First-principles data

Ba₂TiRuO₆ (space group Amm2), +1.5% biaxial strain in the (001) plane by PBE → lattice constant a 8.228 Å, lattice constant b 5.770 Å, lattice constant c 5.645 Å, density 6.439 g/cm³, mean distance to the nearest neighbour 2.136 Å, shortest distance from Ba to its first shell of neighbours 2.794 Å
CuBiAsCl (space group R3m), at 4 GPa by PBE+D3(BJ) → lattice constant a 3.782 Å, lattice constant c 23.56 Å, density 6.535 g/cm³, mean distance to the nearest neighbour 2.405 Å, shortest distance from As to its first shell of neighbours 2.308 Å, longest distance from As to its first shell of neighbours 2.308 Å